{"compound": "Ca₃WO₆", "space_group": "R3̄", "system": "hydrogen at an interstitial site (Hᵢ)", "method": "r2SCAN with HSE06 band edges", "unpaired electrons (charge +1)": 0.00, "unpaired electrons (charge 0)": 1, "unpaired electrons (charge -1)": 0.00}
{"compound": "Cu2MgSnS4", "space_group": "I-42m", "system": "Sb on Sn's site", "method": "r2SCAN with HSE06 band edges", "unpaired electrons (charge +1)": 0.00, "unpaired electrons (charge 0)": 1, "unpaired electrons (charge -1)": 0.00}
{"compound": "chalcopyrite AgGaSe₂", "system": "silver monovacancy (V_{Ag}), optimal growth conditions for forming the defect", "method": "r2SCAN with HSE06 band edges", "formation energy with Fermi level at valence band top (charge +1) [eV]": 1.22, "formation energy with Fermi level at valence band top (charge 0) [eV]": 0.67, "formation energy with Fermi level at valence band top (charge -1) [eV]": 0.72}
{"compound": "MgCdZn₂Se₄", "space_group": "I4̄2m", "system": "lithium substitutional on magnesium (Li_{Mg}), optimal growth conditions for forming the defect", "method": "r2SCAN+rVV10 with HSE06 band edges", "remark": "further charges may be stable", "formation energy with Fermi level in mid gap [eV]": 0.13}
{"compound": "Zr3SnO8", "space_group": "P-43m", "system": "(111) surface, ending in O over 3 O, from the bulk band edges", "method": "HSE06", "electron affinity [eV]": 2.5}
{"compound": "Au₃NbTe₄", "space_group": "P4̄3m", "system": "tungsten substitutional on niobium (W_{Nb})", "method": "r2SCAN+rVV10 with HSE06 band edges", "zero phonon line (hole capture at charge 0) [eV]": 0.96, "relaxation energy (hole capture at charge 0) [eV]": 0.03, "emission peak if radiative (hole capture at charge 0) [eV]": 0.93, "emission width at 300 K (hole capture at charge 0) [eV]": 0.10}
{"compound": "wurtzite ZnO", "system": "chlorine–sulfur complex (Cl_{O}–S_{O})", "method": "HSE06", "remark": "shallow levels aren't counted", "only stable charge [e]": 1}
{"compound": "Ag₆SiO₄(SeO₄)", "space_group": "I4₁/amd", "system": "silver monovacancy (V_{Ag}), 8e site (0, 0.25, 0.11)", "method": "r2SCAN with HSE06 band edges", "transition level above valence band (0/-1) [eV]": 0.07, "transition level below conduction band (0/-1) [eV]": 0.75}
{"compound": "CsDyS₄", "space_group": "P4/nbm", "system": "chlorine substitutional on sulfur (Cl_{S})", "method": "DD-RSH-CAM", "remark": "further charges may be stable; 4f levels left out", "transition level above valence band (+1/-1) [eV]": 0.90, "transition level below conduction band (+1/-1) [eV]": 1.63}
{"compound": "c-BN", "system": "oxygen substitutional on nitrogen (O_{N}), optimal growth conditions for forming the defect", "method": "r2SCAN with HSE06 band edges", "remark": "further charges may be stable", "formation energy with Fermi level at valence band top (charge +1) [eV]": -1.57, "formation energy with Fermi level at valence band top (charge -1) [eV]": 9.86}
{"compound": "Ba₅Se₄S (105)", "space_group": "Immm", "system": "Ba₅Se₄S termination above Ba₅Se₄S, from the bulk band edges", "method": "r2SCAN+rVV10", "ionization energy [eV]": 4.6}
{"compound": "Ni3B", "space_group": "Pnma", "system": "(100) surface, ending in Ni over B", "method": "r2SCAN", "tensile surface stress averaged over directions [N/m]": 3.6}